r2SCAN meta-GGA gives CaCo2RhSi2 (Imma, orthorhombic) a real permittivity ε′ at 633 nm of -0.79 and an optical dielectric constant (imaginary part, 633 nm) of 18.
r2SCAN meta-GGA gives NiPd2S2 (Ibam, orthorhombic) a real permittivity ε′ at 633 nm of -2.9 and an optical dielectric constant (imaginary part, 633 nm) of 20.
r2SCAN+rVV10 gives InGaBi (P21/m, monoclinic) a real permittivity ε′ at 633 nm of -32 and an optical dielectric constant (imaginary part, 633 nm) of 30.
r2SCAN meta-GGA predicts that Pd5Cu6Zn (Immm, orthorhombic) has a real permittivity ε′ at 633 nm of -9.8 and an optical dielectric constant (imaginary part, 633 nm) of 19.
r2SCAN meta-GGA gives Zr3Mn2Pd (P4/mmm) a real permittivity ε′ at 633 nm of -2.9 and an optical dielectric constant (imaginary part, 633 nm) of 17.
r2SCAN meta-GGA predicts that Ca3Ag8Ga3 (Immm, orthorhombic) has a real permittivity ε′ at 633 nm of -17 and an optical dielectric constant (imaginary part, 633 nm) of 12.
r2SCAN meta-GGA gives NbNi4Zn3 (R-3m, rhombohedral) a real permittivity ε′ at 633 nm of 6.6 and an optical dielectric constant (imaginary part, 633 nm) of 36.
r2SCAN meta-GGA predicts that Sr2Pt6SnSi (C2/m) has a real permittivity ε′ at 633 nm of -0.97 and an optical dielectric constant (imaginary part, 633 nm) of 19.
r2SCAN meta-GGA predicts that Pd4CuAu (P4/mmm, tetragonal) has a real permittivity ε′ at 633 nm of -12 and an optical dielectric constant (imaginary part, 633 nm) of 17.
r2SCAN meta-GGA gives Ba4Ga5 (P63/mmc, hexagonal) a real permittivity ε′ at 633 nm of -0.07 and an optical dielectric constant (imaginary part, 633 nm) of 23.
r2SCAN meta-GGA gives LaMg5Cu2 (Immm, orthorhombic) a real permittivity ε′ at 633 nm of -16 and an optical dielectric constant (imaginary part, 633 nm) of 15.
r2SCAN meta-GGA predicts that ScZrZn2Ga2 (P-3m1, trigonal) has a real permittivity ε′ at 633 nm of 3.5 and an optical dielectric constant (imaginary part, 633 nm) of 18.